Simulation summary

cubic In2O3, C_O–H_i complex, charge 0, spin 1/2, about C1 symmetry, nucleus: In with 5 O at 2.14 to 2.22 Å and 1 C at 2.40 Å, 2.4 Å from the atom with the most spin
functional: hybrid DFT (HSE06)
remark: this charge is never the stable one
quadrupole coupling eQVzz/h of ¹¹⁵In: -98.2 MHz
field-gradient asymmetry η: 0.55
net spin on the atom (in its Voronoi cell): 0.009 electrons
net s spin on the atom (in its PAW sphere): -0.001 electrons
net p spin on the atom (in its PAW sphere): 0.003 electrons
net d spin on the atom (in its PAW sphere): 0.005 electrons